First-principles data

DFT-r2SCAN gives orthorhombic intermetallic BaMnAl4 [Pmma, orthorhombic] a quadrupole coupling size (Mn) of 36.2 MHz and a highest NQR line (Mn) of 9.89 MHz. r2SCAN+rVV10 gives tetragonal Ba2Ge2Bi [P4/mbm, tetragonal] a quadrupole coupling size (Ge) of 49.7 MHz, a highest NQR line (Ge) of 7.96 MHz, a field gradient Vzz (Bi) of -90.1 ×10²¹ V/m², a field gradient's asymmetry (Bi) of 0.00, a quadrupole coupling size (Bi) of 919 MHz and a highest NQR line (Bi) of 153 MHz. DFT-r2SCAN predicts that trigonal lutetium copper sulfide LuCuS2 [P3m1, trigonal] has a quadrupole coupling size (Cu) of 8.54 MHz and a highest NQR line (Cu) of 4.27 MHz. r2SCAN+U predicts that monoclinic CrMgSi2O6 [P21/c, monoclinic] has a quadrupole coupling size (Cr) of 24.4 MHz and a highest NQR line (Cr) of 12.2 MHz. DFT-r2SCAN predicts that trigonal rubidium indium tungsten oxide RbInW2O8 [P-3m1, trigonal] has a quadrupole coupling size (In) of 37.1 MHz, a highest NQR line (In) of 6.18 MHz, a field gradient Vzz (W) of 3.82 ×10²¹ V/m² and a field gradient's asymmetry (W) of 0.00. r2SCAN+U predicts that rhombohedral rubidium nickel palladium fluoride Rb2Ni3PdF12 [R-3m, rhombohedral] has a quadrupole coupling size (Ni) of 30.0 MHz and a highest NQR line (Ni) of 15.1 MHz. DFT-r2SCAN predicts that monoclinic intermetallic BaCu2Sn2 [C2/m, monoclinic] has a quadrupole coupling size (Cu) of 18.3 MHz, a highest NQR line (Cu) of 9.23 MHz, a field gradient Vzz (Sn) of -21.9 ×10²¹ V/m² and a field gradient's asymmetry (Sn) of 0.71. DFT-r2SCAN gives ZrNiP2 [P4/nmm] a quadrupole coupling size (Ni) of 10.9 MHz and a highest NQR line (Ni) of 5.45 MHz. DFT-r2SCAN predicts that tetragonal intermetallic Ti4Nb3In [P4/mmm, tetragonal] has a quadrupole coupling size (In) of 6.24 MHz and a highest NQR line (In) of 1.04 MHz. r2SCAN+rVV10 gives Ca5Sb2As [Pnma] a quadrupole coupling size (As) of 43.0 MHz and a highest NQR line (As) of 21.5 MHz. DFT-r2SCAN gives tetragonal lanthanum cobalt iridium arsenide La2CoIr4As3 [P-4m2, tetragonal] a quadrupole coupling size (Co) of 48.1 MHz and a highest NQR line (Co) of 10.3 MHz. r2SCAN+rVV10 gives hexagonal yttrium bismuth antimonide Y10Bi3Sb3 [P-62m, hexagonal] a quadrupole coupling size (Sb) of 90.9 MHz and a highest NQR line (Sb) of 26.8 MHz.